GGA-PBEsol run on LiAgAlInS₄ in No. 82, sheared by +1.5% between the [001] and [100] axes finished: ΔE vs. the undeformed cell = 0.397 meV atom⁻¹, shear stress σ_s = 0.394 GPa